First-principles data

Compound; System; Functional; Remark; C 1s core-level binding energy (CLBE, from the surface's pre-adsorption vacuum level, aligned to one measured peak) [eV]
fluorinated m-HfO2(001) with 7.6 bridging F/nm²; C atom (bonded to O and 2 C) of intact adsorbed hexafluoroacetylacetone (enol), 0.95 nm⁻² coverage; PBEsol ΔSCF on r2SCAN+rVV10 geometries; "its lab check passed, but had no case like this; one of several forms of this termination; the surface is metastable, as it has a lower form; at best metastable, as a reacted form is lower"; 292.27